Computed values

| crystal | symmetry | method | result |
|---|---|---|---|
| Th6CoTl2 | #189 | r2SCAN | nearest neighbours (Th–Co) 2.82 Å; nearest neighbours (Th–Tl) 3.30 Å |
| IrSe2 | Pnma | r2SCAN | elastic constant (C44) 48.3 GPa; elastic constant (C55) 49.7 GPa; elastic constant (C66) 59.3 GPa |
| SrGa2 | #191 | r2SCAN | electrons per atom (filled shells, Ga 4s) 1.1; band centre from the Fermi level (filled shells, Ga 4s) -6.45 eV; electrons per atom (filled shells, Ga 4p) 2.6; band centre from the Fermi level (filled shells, Ga 4p) -2.11 eV |
| CaCoP2O7 | #2 | r2SCAN+U | elastic constant (C11) 78.5 GPa; elastic constant (C12) 50.6 GPa; elastic constant (C13) 70.0 GPa; elastic constant (C22) 191 GPa; elastic constant (C23) 51.2 GPa; elastic constant (C33) 164 GPa |
| C4H20MnN4O18V6 | #2 | r2SCAN+U+rVV10 | site moments (Mn) 4.14 μB |
| C15H14BrN2O3V | #7 | r2SCAN+rVV10 | quadrupole coupling size (Br) 564 MHz; highest NQR line (Br) 282 MHz |
| shimazakiite-4O (Ca2B2O5) | - | r2SCAN | mean electron mass 0.55 m_e |
| LaRhAuSn2 | #129 | r2SCAN | colour CIELAB (L*) 75; colour CIELAB (a*) -2; colour CIELAB (b*) 7; colour CIELAB (C*) 7 |
| Ca6As2PS | #14 | r2SCAN+rVV10 | states at the Fermi level 0.16 per eV per atom |
| La4YIn | P21/m | r2SCAN | electrons per atom (filled shells, In 5s) 1.2; band centre from the Fermi level (filled shells, In 5s) -5.35 eV; electrons per atom (filled shells, In 5p) 2.2; band centre from the Fermi level (filled shells, In 5p) -1.42 eV |
| Co5Ni4 | #139 | r2SCAN | net moment 1.3 μB/atom |
| TbCd3 | P63/mmc | r2SCAN | interband ε2 (3 eV) 9.7; interband ε2 (5 eV) 6.8 |
| V4Cr3 | #8 | r2SCAN | theoretical band gap 0.0 eV |
| La3YbO4Se3 | #38 | r2SCAN | mean electron mass 15.00 m_e |
| C24H22Cl2N4O6 | #2 | r2SCAN+rVV10 | mean electron mass 38.00 m_e |
| ScPd8Al2 | #71 | r2SCAN | plasma frequency 4.12 eV; rms Fermi velocity 5.62 ×10⁵ m/s; resistivity times mean free path 17.6 ×10⁻¹⁶ Ω m²; lowest plasma frequency 3.75 eV; highest plasma frequency 4.42 eV; resistivity times mean free path along best axis 15.8 ×10⁻¹⁶ Ω m² |
| ScTiGa2 | #123 | r2SCAN | shear modulus 60.2 GPa; Young's modulus 151 GPa; Poisson ratio 0.25; density 5.71 g/cm³; hydrostatic bulk modulus 102 GPa; universal anisotropy index 0.88 |
| LiInI4 | #14 | r2SCAN+rVV10 | bulk over shear modulus 1.66; longitudinal sound speed 2.15 km/s; transverse sound speed 1.24 km/s; mean sound speed 1.38 km/s; Debye temperature 122 K; minimum lattice thermal conductivity 0.23 W/(m K) |
| ordered TiTe0.5Se1.5 | #6 | r2SCAN+rVV10 | plasma frequency 1.63 eV; rms Fermi velocity 3.10 ×10⁵ m/s; resistivity times mean free path 63.1 ×10⁻¹⁶ Ω m²; lowest plasma frequency 0.64 eV; highest plasma frequency 1.98 eV; resistivity times mean free path along best axis 44.5 ×10⁻¹⁶ Ω m² |
| Yb5Co4Si14 | #14 | r2SCAN | states at the Fermi level 0.73 per eV per atom |
| Sc3PdC | #74 | r2SCAN | hydrostatic bulk modulus 112 GPa |
| Sc6Pd7Al16 | #225 | r2SCAN | states at the Fermi level 0.49 per eV per atom |
| BaPd3Zn9 | C2/m | r2SCAN | field gradient Vzz (Ba) 8.96 ×10²¹ V/m²; field gradient's asymmetry (Ba) 0.02; quadrupole coupling size (Ba) 51.1 MHz; highest NQR line (Ba) 25.6 MHz |
| LiCa2PuTe4 | #10 | r2SCAN+rVV10 shifted to the HSE06 gap | refractive index at 589 nm (at 40° from a) 2.74; refractive index at 589 nm (at 21° from c) 2.87; refractive index at 589 nm (along b) 2.89 |
| GaHf4S8 | F-43m | r2SCAN | energy of formation -1.6 eV/atom |
| Cu2FeGa | P4/mmm | r2SCAN | field gradient Vzz (Ga) 5.06 ×10²¹ V/m²; field gradient's asymmetry (Ga) 0.00; quadrupole coupling size (Ga) 20.9 MHz; highest NQR line (Ga) 10.5 MHz |
| Ca3Cu3(AsO4)4 | #14 | r2SCAN+U | magnetisation 0.034 T |
| Ta2PtC | #166 | r2SCAN | mean interband ε2 from 800 to 2500 nm 33 |
| K4Nb2Si8O23 | #2 | r2SCAN | electrons per atom (filled shells, O 2p) 5.1; band centre from the valence band top (filled shells, O 2p) -2.55 eV |
| RbCeCdS3 | #63 | r2SCAN+rVV10 | electron mass (along a) 9.9 m_e; electron mass (along c) 30 m_e |
| AgMnF4 | #14 | r2SCAN+U | Curie temperature 20 K; mean field temperature 34 K; Curie Weiss temperature 34 K; magnon bandwidth 8.5 meV; spin wave stiffness 8.5 meV Å²; exchange stiffness 0.17 pJ/m |
| MgRhSn | P4/nmm | r2SCAN | absorption of a small sphere in water (400 to 700 nm) 22 μm²/μm³; absorption of a small sphere in water (700 to 1350 nm) 6.6 μm²/μm³ |